Compound	Space group	System	Functional	Remark	Result
NaHF2	Pnnm	(101) surface, ending in F over NaH, from the bulk band edges	DFT-r2SCAN	-	ionization energy 8.89 eV
Zn2SnO4	P4122	(100) surface, ending in half a plane of Zn2O4 over ZnSn	DFT-r2SCAN	-	O surface-atom displacement along the outward normal, referenced to the slab center 0.09 Å; Zn surface-atom displacement along the outward normal, referenced to the slab center -0.28 Å
post-perovskite MgGeO3	Cmcm	interstitial O	r2SCAN with HSE06 band edges	-	(0/+) charge transition level above the VBM 1.46 eV; (0/+) charge transition level below the CBM 3.27 eV; (2-/0) charge transition level above the VBM 4.30 eV; (2-/0) charge transition level below the CBM 0.43 eV
Ru2CaAs2	I4/mmm, No. 139	neutral arsenic-site vacancy, arsenic-rich environment	DFT-r2SCAN	-	E_f 4.18 eV
malayaite (SnCaSiO5)	-	(11-2) surface, outermost layer O, subsurface O and O	DFT-r2SCAN	-	surface energy σ 1.49 J m⁻²
perovskite RhTbO3	-	(100) surface, outermost layer 2 O, subsurface Tb, from the bulk band edges	DFT-r2SCAN	4f levels left out	ionization energy 4.84 eV
cubic Y2O3	Ia-3	interstitial O next to interstitial O	DFT-HSE06	-	metastable (-/0) charge transition level above the VBM 2.30 eV; metastable (-/0) charge transition level below the CBM 3.36 eV; metastable (2-/-) charge transition level above the VBM 1.54 eV; metastable (2-/-) charge transition level below the CBM 4.12 eV; metastable (3-/2-) charge transition level above the VBM 3.29 eV; metastable (3-/2-) charge transition level below the CBM 2.37 eV
WBa2O5	Pnma, No. 62	oxygen-site vacancy, position 4a, x/a = 0, y/b = 0, z/c = 0	DFT-HSE06	further charges may be stable	spectral width of the emission at T = 300 K (h⁺ capture, initial q = +1) 0.74 eV